Simulation summary

Calculations on the reaction O-Zr(NEtMe)3* → O-ZrH(NEtMe)2* + MeN=CHMe (β-hydride elimination; following O-H* + Zr(NEtMe)4 → O-Zr(NEtMe)3* + HNEtMe; the grafted Zr is bonded to one O and one OH of the surface) on SiO2(101) (α-cristobalite, 4.9 single silanols/nm²) (1.63 nm² supercell) with rev-vdW-DF2//r2SCAN+rVV10 (remark: not checked against measurements) yield an E_a of 1.48 eV, a reverse activation energy relative to the adsorbed products of 0.25 eV and an overall kinetic barrier (largest E_later − E_earlier over all pairs of states, counting desorption) of 2.24 eV.